Simulation summary

1. thortveitite-type In2Ge2O7 [C2/m], Ru substituting for In, 1 in 6: LDA (remark: doubtful: it includes the strain energy of another functional's geometry) ΔE_sub 3.11 eV